First-principles data

| crystal | symmetry | method | remark | result |
|---|---|---|---|---|
| AuSr4 | Pm-3m, No. 221 | r2SCAN | - | unscreened intraband plasma energy 2.89 eV; lowest plasmon energy ħω_pl 4.17 eV; width Δ(ħω) of the transparency band above the plasmon 0.30 eV; −ε′/ε″ (633 nm) 2.0; opaque-surface solar absorptance α_sol 31 %; luminous transmittance of a 10 nm thick film 64 % |
| HT-TiTbGe | - | r2SCAN | metallic, and in good metals electrons carry most of the heat | B/G 1.54; speed of longitudinal sound waves 4.81 km/s; transverse sound velocity 2.84 km/s; Debye velocity 3.14 km/s; Debye temperature T_D 338 K; minimum phonon thermal conductivity 0.76 W/m-K |
| V2MoSiO6 | P1 | r2SCAN+U | - | ⟨V_Bader⟩(V) 8.6 Å^3; ⟨V_Bader⟩(Mo) 12.2 Å^3; ⟨V_Bader⟩(Si) 2.6 Å^3; ⟨V_Bader⟩(O) 11.3 Å^3 |
| Sn3AlCa4 | I4/mcm, No. 140 | r2SCAN | - | Im ε_inter at ħω = 3 eV 16; Im ε_inter at ħω = 5 eV 6.3 |
| AuTlBr3 | Cmc2_1, No. 36 | r2SCAN+rVV10 | elastically unstable | ρ 6.76 g/cm^3 |
| Ni3Ca2Si5 | Ibam, No. 72 | r2SCAN | - | distance between the nearest nickel and silicon atoms 2.31 Å; distance between the nearest calcium and silicon atoms 2.88 Å |
| SrNi(SO4)2 | R-3 | r2SCAN+U | - | ⟨V_Bader⟩(Sr) 16.9 Å^3; ⟨V_Bader⟩(Ni) 8.8 Å^3; ⟨V_Bader⟩(S) 3.4 Å^3; ⟨V_Bader⟩(O) 13.3 Å^3 |
| La4SiTeS2 | P2/m, No. 10 | r2SCAN+rVV10 | - | (ρλ)_max (worst transport axis) 32.4 ×10⁻¹⁶ Ω m² |
| AlSr3Sb3 | Pnma, No. 62 | r2SCAN+rVV10 | - | energy offset between the first and second valence bands 0.03 eV |
| Mn2MgCsI8 | R-3, No. 148 | r2SCAN+U+rVV10 | - | magnitude of C_Q(Mg) 0.236 MHz; highest pure quadrupole resonance frequency of magnesium 0.071 MHz; principal component of the electric field gradient at the manganese site -0.33 ×10²¹ V/m²; Mn-site field-gradient asymmetry parameter 0.00; magnitude of C_Q(Mn) 2.66 MHz; highest pure quadrupole resonance frequency of manganese 0.797 MHz |
| MgCrVP2O10H2 | P-1, No. 2 | r2SCAN+U | - | distance between the nearest hydrogen and oxygen atoms 0.98 Å; distance between the nearest phosphorus and oxygen atoms 1.52 Å; distance between the nearest chromium and oxygen atoms 1.97 Å; distance between the nearest vanadium and oxygen atoms 1.98 Å; distance between the nearest magnesium and oxygen atoms 2.02 Å |
| Co5AgS8 | F-43m, No. 216 | r2SCAN | - | volume-normalised absorption cross-section of a small spherical particle in water over 400–700 nm 15 μm²/μm³; volume-normalised absorption cross-section of a small spherical particle in water over 700–1350 nm 6.0 μm²/μm³ |
| ZnGa2Al3 | P-1 | r2SCAN | - | average Bader charge of Zn -0.26 e; average Bader charge of Ga -0.49 e; average Bader charge of Al 0.41 e |
| Tm3Cu4Sn4 | C2/m | r2SCAN | metallic, and in good metals electrons carry most of the heat | B/G 1.77; speed of longitudinal sound waves 4.19 km/s; transverse sound velocity 2.38 km/s; Debye velocity 2.64 km/s; Debye temperature T_D 290 K; minimum phonon thermal conductivity 0.68 W/m-K |
| Pd5Au2Al | I4/mmm | r2SCAN | - | distance between the nearest palladium and aluminum atoms 2.69 Å; NN Pd–Pd separation 2.69 Å; NN Au–Au separation 2.82 Å |
| AgMnLaSi2 | I-4m2, No. 119 | r2SCAN | - | NN Si–Si separation 2.41 Å; distance between the nearest silver and silicon atoms 2.58 Å; distance between the nearest manganese and silicon atoms 2.58 Å; distance between the nearest lanthanum and silicon atoms 3.25 Å |